Calculated properties

transition-state theory on rev-vdW-DF2//r2SCAN+rVV10 (no better than guessing on published processes) predicts that the initial uptake of MoOF4 with no inhibitor on amorphous Si3N4 with 4.3 NH2 and 4.3 NH per nm² versus amorphous SiO2 with 4.1 OH per nm² (precursor at 10 Pa) (remark: this method missed its lab check on sticking probabilities; first steps on ideal surfaces, not a film's selectivity; one patch of a glass that a learned potential made; the slab has a lower form; this approach missed its lab check on selectivity) has a base-10 logarithm of the uptake rate on Si3N4 normalized to that on SiO2 at 250 °C of 0.7, a base-10 logarithm of the uptake rate on Si3N4 normalized to that on SiO2 at 400 °C of 1.4 and a base-10 logarithm of the uptake rate on Si3N4 normalized to that on SiO2 at 550 °C of 1.8.